monoclinic ordered NbTe<sub>1.5</sub>Se<sub>1.5</sub> in Pm, monoclinic was studied in TM (remark: doubtful: it includes the strain energy of another functional's geometry), where its formation energy equals -0.54 eV per atom.
a (0 0 1)-oriented tetragonal MgNi<sub>4</sub>As<sub>2</sub> surface in P4<sub>2</sub>/mnm, tetragonal (d<sub>slab</sub> = 9.1 Å) was studied in r2SCAN+rVV10, where its surface energy equals 1.76 J/m².
Within r2SCAN+D3(BJ)-ATM+SOC, a neutral Pt antisite on the Bi site (Pt<sub>Bi</sub>) in cubic PtBiSb in P2<sub>1</sub>3, cubic (24-atom host supercell) is found to have a density of states within about 0.4 eV of the Fermi level of 0.329 states/eV per atom.
Within PET-OMat-S (machine-learned potential), a neutral Cu antisite on the Ag site (Cu<sub>Ag</sub>) (next to 2 Ag, 6 Cu and 4 Sn) in monoclinic Ag<sub>2</sub>Cu<sub>3</sub>NiSn<sub>2</sub> in Pm, monoclinic (vs. pure elements, 32 atoms/cell) is found to have a formation energy of -0.17 eV.
A neutral B vacancy (V<sub>B</sub>) (3-fold site) in orthorhombic CsB<sub>3</sub>H<sub>8</sub> in Cmcm, orthorhombic (72-atom host supercell) was studied in MS0, where its net spin moment of the cell equals 1 μB and its largest spin moment on one atom equals 0.199 μB.
a (0 1 0)-oriented monoclinic HgZn<sub>2</sub>SSe<sub>2</sub> surface in Cm, monoclinic (d<sub>slab</sub> = 6.0 Å) was studied in r2SCAN+D4+SOC, where its ionization potential equals 5.88 eV.
Within RPA@r2SCAN, SiC3N4 in Pm is found to have an energy of mixing from CN and SiN in the Pnnm structure of 237.6 meV/atom.
The (100) surface of BaAu3Si in I4mm (7.0 Å film) was studied in r2SCAN meta-GGA, where its mean distance to the nearest neighbour equals 2.616 Å, its distance between the film's outermost nuclei equals 4.884 Å and its shortest distance between two atoms equals 2.384 Å.